Within r²SCAN, YMgCo₂Ni₂ [Imm2] is found to have a mass per unit volume of 6.74 g cm⁻³, a formation energy ΔE_cp relative to the most competing phases of 29 meV/atom, a cohesive energy of 4.29 eV/atom and a DOS at E_F of 0.43 per eV per atom. O3-NaTiO₂ was studied in r2SCAN+rVV10, where its theoretical energy gap equals 0.00 eV. lithium manganate(V) [Pmn2₁] was studied in r²SCAN, where its mass per unit volume equals 2.81 g cm⁻³, its formation energy ΔE_cp relative to the most competing phases equals 2 meV/atom and its cohesive energy equals 4.49 eV/atom. Within PBE, K₂CrS₂ [Immm] is found to have a mass per unit volume of 2.52 g cm⁻³, a formation energy ΔE_cp relative to the most competing phases of 79 meV/atom and a cohesive energy of 3.28 eV/atom. Within r2SCAN+U, KDy₂NiO₅ [Pnma] is found to have an average volume per atom of 13.1 A^3/atom. Within HSE06, CoRh₂Se₄ [Fd-3m] is found to have an electronic band gap at the HSE06 level of 1.19 eV. Sr₂NiFeO₆ [Fm-3m] was studied in r²SCAN, where its mass per unit volume equals 5.85 g cm⁻³, its formation energy ΔE_cp relative to the most competing phases equals 61 meV/atom, its cohesive energy equals 5.04 eV/atom and its DOS at E_F equals 0.33 per eV per atom. barium nitride hydride [R-3m] was studied in r2SCAN+rVV10, where its mass per unit volume equals 5.11 g cm⁻³, its formation energy ΔE_cp relative to the most competing phases equals 19 meV/atom and its cohesive energy equals 3.61 eV/atom. 1T-zirconium disulfide (start: r²SCAN) was studied in GW (G0W0@r2SCAN), where its theoretical energy gap equals 1.94 eV. Experimentally, it has a band gap of 1.82 eV. lithium calcium aluminum fluoride [P312] was studied in DD-r2SCANH, where its difference between the lowest direct and fundamental band gaps (E_dir − E_g) in DD-r2SCANH equals 0.12 eV. Within PBE, Li3Ga3Se4S2 [C2] is found to have a theoretical energy gap of 1.88 eV. Within r²SCAN, Li₄CuNBr₂ [Immm] is found to have a shear modulus G of 21 GPa and a Young's modulus of 52 GPa. Within PBE, Ag₂MnTeO₆ [Imm2] is found to have a largest atomic magnetic moment of 2.19 Bohr magnetons, a saturation magnetization of 0.00 T and an energy of the lowest non-ferromagnetic order relative to the ferromagnetic state of -23 meV per magnetic atom. Within r²SCAN, Rb3Nb5O10 [Amm2] is found to have a total magnetic moment per atom of 0.00 μB per atom. Within HSE06, Li₄AlVN₄ [P2/m] (non-spin-polarized) is found to have a theoretical energy gap of 0.89 eV. magnesium selenide [P4₃32] was studied in a fit to the RPA's screening (on r2SCAN's bands), where its reciprocal screening length equals 0.98 Å⁻¹. Within optB86b-vdW, alpha-bismuth triborate [C2] is found to have a mass per unit volume of 5.05 g cm⁻³ and a formation energy ΔE_cp relative to the most competing phases of 40 meV/atom. In the lab, it shows a density of 4.8969 g/cm³ (single crystal). Na₂NiC₂ [P-3m1] was studied in r2SCAN+rVV10, where its shear modulus G equals 24 GPa and its Young's modulus equals 64 GPa. UPSe [P4/nmm] was studied in r²SCAN, where its mass per unit volume equals 8.94 g cm⁻³ and its cohesive energy equals 5.07 eV/atom. indium selenoiodide [R3m] was studied in r²SCAN, where its formation energy per atom equals -0.65 eV/atom. Within HSE06, Ca₃Bi₆Te₂Cl₈ [R-3m] is found to have a theoretical energy gap of 1.82 eV. Within an optimally tuned hybrid (PBE-based), KMgBi [P4/nmm] is found to have a SR exact-exchange weight from optimal tuning of 35.2 % and a Wannier spread Ω of the orbital used for tuning of 3.80 Å². Within r²SCAN, Ba₃Ir(CN)₃ [P-6] is found to have a mass per unit volume of 5.17 g cm⁻³, a formation energy ΔE_cp relative to the most competing phases of 210 meV/atom, a cohesive energy of 5.62 eV/atom and a DOS at E_F of 0.40 per eV per atom. Within HSE06, LiAgBaF₆ [I-4] is found to have a theoretical direct band gap of 2.34 eV. Within r²SCAN, Ba₂AgUO₆ [I4/m] is found to have a total magnetic moment per atom of 0.00 μB per atom. Cr₂MnFeP₄ [Cc] was studied in r²SCAN, where its average volume per atom equals 12.5 A^3/atom. NaLuCdF₆ [P3] was studied in PBE0, where its theoretical direct band gap equals 8.14 eV and its mass per unit volume equals 6.57 g cm⁻³. Within r2SCAN+U, Cs₅Co₂O₆(O₃) [P1] is found to have an average volume per atom of 22.6 A^3/atom. Within r2SCAN+rVV10, Tl₂IBr [P4/mmm] is found to have a mass per unit volume of 7.60 g cm⁻³, a formation energy ΔE_cp relative to the most competing phases of 10 meV/atom and a cohesive energy of 2.74 eV/atom. Within r2SCAN+rVV10, SrCaPb [Pnma] is found to have a total magnetic moment per atom of 0.00 μB per atom. BeCrVO₄ [Pnma] was studied in r²SCAN, where its largest atomic magnetic moment equals 2.40 Bohr magnetons, its saturation magnetization equals 0.00 T and its energy of the lowest non-ferromagnetic order relative to the ferromagnetic state equals -26 meV per magnetic atom. Cs₃TaSnAs₄ [C222] was studied in r²SCAN, where its mass per unit volume equals 4.52 g cm⁻³ and its cohesive energy equals 3.29 eV/atom.